MnCu2Ga (No. 123), neutral Mn_Cu center, 32-atom supercell, elemental reference states by PBEsol -> formation energy 0.48 eV
UPS (No. 129), Sb_S center, with 6.25% antimony by HSE06 -> net magnetic moment of the simulation cell (spin only) 35.09 μ_B, largest atomic spin magnetic moment 2.156 μ_B
BaSr4Ca8(100) slab (No. 12), 12.6 Å thick by LDA (remark: doubtful: it includes the strain energy of another functional's geometry) -> surface energy 0.75 J/m²
Os7Ru2As6 (R3) by r²SCAN+SOC -> electronic DOS in a window of about ±0.4 eV centered on the Fermi energy 0.679 states/eV per atom
RhNiP (P4/nmm), (100) surface, 3.5 Å film by r²SCAN+rVV10 -> electronic DOS in a window of about ±0.2 eV centered on the Fermi energy 0.422 states/eV per atom
Y5Ir3 (No. 193), Hf_Y center (14-fold site), 1 out of 20 by PBEsol -> electronic DOS in a window of about ±0.4 eV centered on the Fermi energy 0.725 states/eV per atom
SmPtSi (No. 109) by mTASK -> magnetic moment per atom 1.89 μ_B/atom
ordered HfAl2.5Ga0.5 (No. 21) by BEEF-vdW -> electronic DOS in a window of about ±0.4 eV centered on the Fermi energy 0.346 states/eV per atom, E_mix (ref. HfGa3 and HfAl3, both I4/mmm) 7.974 meV atom⁻¹
copper germanium sulfide (Cu2GeS3) (No. 44), Cl_S center (next to 3 Cu and 1 Ge), 1 out of 15 by LDA (remark: doubtful: it includes the strain energy of another functional's geometry) -> energy of substitution 0.50 eV
ZrInSn(001) slab (No. 63), 4.2 Å thick by LDA (remark: doubtful) -> electronic DOS in a window of about ±0.2 eV centered on the Fermi energy 0.481 states/eV per atom
TiNbV (No. 129), neutral v_Nb center, 24-atom supercell, elemental reference states by r²SCAN -> formation energy 2.17 eV
Ge11Si5 (P1), As substituting for Ge (site 1 of 11), 1 in 44 by LDA -> theoretical largest spacing between adjacent energy levels near the Fermi level 0.334 eV, theoretical HOMO-LUMO gap 0.000 eV
Co2NiPt7Cu6 (P1) by PBEsol -> theoretical density 15.47 g/cm^3, mean nearest-neighbor separation 2.520 Å, length of lattice vector a 4.636 Å, length of lattice vector b 5.388 Å, cell length c 9.010 Å, mean Ni–neighbor distance (12 nearest neighbors) 2.695 Å
CsRbBi2O5 (No. 1) by PBEsol -> theoretical density 5.828 g/cm^3, mean nearest-neighbor separation 2.266 Å, length of lattice vector a 5.873 Å, length of lattice vector b 6.659 Å, cell length c 6.757 Å, mean Cs–neighbor distance (4 nearest neighbors) 3.007 Å
Rh5NiIn6 (No. 10), neutral V_Rh center (site 2 of 3), 24-atom supercell by TM -> electronic DOS in a window of about ±0.4 eV centered on the Fermi energy 0.463 states/eV per atom
ScNiSn (P-62m) by r²SCAN+rVV10 -> electronic DOS in a window of about ±0.4 eV centered on the Fermi energy 0.366 states/eV per atom